Simulation summary

Tetrakis(dimethylamido)hafnium adsorbed on a full inhibitor layer of ethanol (bound by EtOH + OH* → C2H5O* + H2O; 4.5 per nm²) on hydroxylated m-ZrO2(-111) with 4.5 bridging OH/nm² (1.33 nm² supercell) was studied in transition-state theory on ωB97M-V//r²SCAN+rVV10 (remark: not checked against measurements; with estimated vibrations), where its log10 of the rate constant of molecular desorption in s⁻¹ (150 °C) equals 11.6.
HfI4 adsorbed on a full inhibitor layer of trimethoxy(propyl)silane (bound by Si(nPr)(OMe)3 + H* → SiC5H13O2* + CH4O; 2.5 per nm²) on a-HfO2 with an OH site density of 6.7 sites/nm² (1.19 nm² supercell) was studied in transition-state theory on optB88-vdW//r²SCAN+rVV10 (remark: not checked against measurements; one patch of a glass that a learned potential made; with estimated vibrations), where its log10 of the rate constant of molecular desorption in s⁻¹ (150 °C) equals 10.3, its log10 of the rate constant of molecular desorption in s⁻¹ (250 °C) equals 11.8 and its log10 of the rate constant of molecular desorption in s⁻¹ (350 °C) equals 12.7.
A full inhibitor layer of pyridine (bound by pyridine → pyridine*) on bare Ru(0001) (1.57 nm² cell, 2.5 molecules per nm²) was studied in transition-state theory on rev-vdW-DF2//r²SCAN+rVV10 (remark: r2SCAN+rVV10 missed its lab check on layers' densities and losses), where its log10 of the rate constant of molecular desorption in s⁻¹ (150 °C) equals -4.8, its log10 of the rate constant of molecular desorption in s⁻¹ (250 °C) equals -0.4, its log10 of the rate constant of molecular desorption in s⁻¹ (350 °C) equals 2.5 and its log10 of the rate constant of molecular desorption in s⁻¹ (450 °C) equals 4.6.
Bis(cyclopentadienyl)dimethylhafnium adsorbed on a full inhibitor layer of trimethoxy(propyl)silane (bound by Si(nPr)(OMe)3 + H* → SiC5H13O2* + CH4O; 2.8 per nm²) on a-SiO2 with an OH site density of 4.1 sites/nm² (1.45 nm² supercell) was studied in transition-state theory on ωB97M-V//r²SCAN+rVV10 (remark: not checked against measurements; one patch of a glass that a learned potential made; the slab has a lower form; with estimated vibrations), where its log10 of the rate constant of molecular desorption in s⁻¹ (150 °C) equals 10.8, its log10 of the rate constant of molecular desorption in s⁻¹ (250 °C) equals 12.1 and its log10 of the rate constant of molecular desorption in s⁻¹ (350 °C) equals 13.0.
Within transition-state theory on optB88-vdW//r²SCAN+rVV10, bis(ethylcyclopentadienyl)ruthenium adsorbed on a full inhibitor layer of pyrrole (bound by pyrrole → C4H4N* + ½ H2; 3.9 per nm²) on bare TiN(100) (1.78 nm² cell) (remark: not checked against measurements; the inhibitors move aside, over an unknown barrier; with estimated vibrations) is found to have a log10 of the rate constant of molecular desorption in s⁻¹ (150 °C) of 10.4, a log10 of the rate constant of molecular desorption in s⁻¹ (250 °C) of 11.9 and a log10 of the rate constant of molecular desorption in s⁻¹ (350 °C) of 12.9.
Tricarbonyl(2,3-dimethylbutadiene)ruthenium adsorbed on dimerized Si(100)-(2×1) surface saturated with one Cl atom per dimer atom (1.18 nm² supercell) was studied in transition-state theory on r²SCAN+rVV10 (remark: not checked against measurements), where its log10 of the rate constant of molecular desorption in s⁻¹ (150 °C) equals 12.7.
Mo(CO)6 adsorbed on a full inhibitor layer of benzotriazole (bound by benzotriazole → C6H5N3*; 2.0 per nm²) on bare tungsten(110) (1.48 nm² supercell) was studied in transition-state theory on optB88-vdW//r²SCAN+rVV10 (remark: not checked against measurements; with estimated vibrations), where its log10 of the rate constant of molecular desorption in s⁻¹ (150 °C) equals 11.4 and its log10 of the rate constant of molecular desorption in s⁻¹ (250 °C) equals 13.0.
Within transition-state theory on r²SCAN+rVV10, tetrakis(dimethylamido)hafnium adsorbed on a full inhibitor layer of benzotriazole (bound by benzotriazole → C6H4N3* + ½ H2; 4.7 per nm²), less one molecule per cell, on bare copper(111) (1.48 nm² supercell) (remark: not checked against measurements; with estimated vibrations) is found to have a log10 of the rate constant of molecular desorption in s⁻¹ (150 °C) of 12.6.